DFT results

substitutionally Pb-doped Σ5 (310)[001] symmetric tilt GB in fcc Cu, Pb at one atom per 0.20 nm² of GB, loading along the GB normal at 0 K, no Poisson relaxation, 40-site bicrystal cell, narrowest dimension 3.6 Å, GB separation 12 Å, strain from clean bicrystal length L_0, σ > 0 in tension by RPBE (remark: not fully relaxed) → normal stress under 24% tensile strain 5.9 GPa, normal stress under 27% tensile strain 5.9 GPa